First-principles data

crystal	space group	expt.	method	remark	result
Ba₂GeO₄	P2₁/c	Ba2GeO4 (orthorhombic, Pnma): refractive index = 1.83 (at 589 nm, least principal value)	r2SCAN shifted to the HSE06 gap	-	refractive index at long wavelengths 1.73; electronic permittivity 3.01; refractive index at 589 nm 1.76; birefringence at long wavelengths 0.024; birefringence at 589 nm 0.026; Abbe number 45
Mg₂Sr	Imma	-	r²SCAN	-	width of hyperbolic range 0.00 eV; mean interband ε2 from 800 to 2500 nm 39
Ni2(O3)(SO4)	Pmn21	-	r2SCAN+U shifted to the HSE06 gap	-	onset of direct absorption at 1 per μm 4.22 eV; calculated onset above band gap 0.17 eV; onset of direct absorption at 10 per μm 4.23 eV; direct absorption at 589 nm 0.00 per μm; efficiency of an ideal solar cell 0.5 μm thick by direct absorption 0.0 %
ZnZr₃Hf₃Sb₂	P6̄2m	-	r²SCAN	metallic, and in good metals electrons carry most of the heat	bulk over shear modulus 1.72; longitudinal sound speed 4.75 km/s; transverse sound speed 2.72 km/s; mean sound speed 3.02 km/s; Debye temperature 323 K; minimum lattice thermal conductivity 0.73 W/(m K)
VPuInCl₆	P3̄1c	-	r2SCAN+U+rVV10 shifted to the HSE06 gap	-	refractive index at long wavelengths 1.84; electronic permittivity 3.38; refractive index at 589 nm 1.90; birefringence at long wavelengths 0.044; birefringence at 589 nm 0.074; onset of direct absorption at 1 per μm 2.74 eV
Mn₃V₂Nb	P4/mmm	-	r²SCAN	-	states at the Fermi level per eV per atom of its element (Nb 4d) 0.47; states at the Fermi level per eV per atom of its element (V 3d) 0.38; states at the Fermi level per eV per atom of its element (Mn 3d) 0.28
MnTiO3	C2/m	MnTiO3 (R-3): ordered moment = 4.6 μB (for Mn, neutron diffraction)	r2SCAN+U	-	largest spin moment within a sphere 4.19 μB
Ga₅Zn₂	R3̄m	-	r²SCAN	-	field gradient Vzz (Zn) 2.30 ×10²¹ V/m²; field gradient's asymmetry (Zn) 0.00; quadrupole coupling size (Zn) 6.80 MHz; highest NQR line (Zn) 2.04 MHz
B2 AgMg	-	-	r²SCAN	-	states at the Fermi level 0.27 per eV per atom
W₂Nb	I4/mmm	-	r²SCAN	-	width of hyperbolic range 0.00 eV; mean interband ε2 from 800 to 2500 nm 41
C₂₀H₂₈N₂O₁₀	P1̄	-	r2SCAN+rVV10	-	electrons per atom (filled shells, C 2p) 2.7; band centre from the valence band top (filled shells, C 2p) -4.86 eV; electrons per atom (filled shells, H 1s) 0.6; band centre from the valence band top (filled shells, H 1s) -6.08 eV; electrons per atom (filled shells, O 2p) 4.7; band centre from the valence band top (filled shells, O 2p) -4.10 eV
Zn₆NbSc₂	P6/mmm	-	r²SCAN	-	field gradient Vzz (Sc) -3.35 ×10²¹ V/m²; field gradient's asymmetry (Sc) 0.00; quadrupole coupling size (Sc) 17.8 MHz; highest NQR line (Sc) 3.82 MHz; field gradient Vzz (Nb) -13.9 ×10²¹ V/m²; field gradient's asymmetry (Nb) 0.00
monoclinic NiMg₂H₄	-	density = 2.685 g/cm³	r²SCAN	-	energy above hull 0.0 meV/atom; cohesive energy 2.79 eV/atom; density 2.77 g/cm³
Ni₉TiAs₂	P4/mmm	-	r²SCAN	-	width of hyperbolic range 0.00 eV; mean interband ε2 from 800 to 2500 nm 49
Au₆ZrSc₅	Immm	-	r²SCAN	-	volume 19.4 Å³ per atom
InMg₁₁La	C2/m	-	r²SCAN	-	plasma frequency 4.29 eV; rms Fermi velocity 6.84 ×10⁵ m/s; resistivity times mean free path 19.8 ×10⁻¹⁶ Ω m²; lowest plasma frequency 3.66 eV; highest plasma frequency 5.34 eV; resistivity times mean free path along best axis 13.7 ×10⁻¹⁶ Ω m²
Ag₃Li₄RbF₁₂	Im3̄	-	r²SCAN	-	magnetisation 0.10 T; spin polarisation at Fermi level 100 %
LaNiCuIn5	Imm2	-	r²SCAN	-	bulk modulus 76 GPa
ordered Ti₃In₀.₂₅Ga₀.₇₅	Pmmm	-	r²SCAN	-	volume 16.7 Å³ per atom
UAc₂KS₆	R3	-	r2SCAN+rVV10	-	magnetisation 0.039 T
Os₃CaBa₂O₁₂	C2	-	r2SCAN shifted to the HSE06 gap	-	calculated onset above band gap 0.08 eV; onset of direct absorption at 10 per μm 1.53 eV; direct absorption at 589 nm 25 per μm; efficiency of an ideal solar cell 0.5 μm thick by direct absorption 29.4 %
NbY₃Rb₃S₈	R3̄m	-	HSE	-	calculated band gap 1.28 eV
In₂Ca₃Ge₃O₁₂ garnet	-	-	r²SCAN	-	formation energy -2.42 eV per atom
TbCoC	P42/mmc	-	r²SCAN	-	electrons per atom (filled shells, Tb 5d) 2.1; electrons per atom (filled shells, Co 3d) 7.6; band centre from the Fermi level (filled shells, Co 3d) -2.54 eV; electrons per atom (filled shells, C 2p) 3.4; band centre from the Fermi level (filled shells, C 2p) -3.31 eV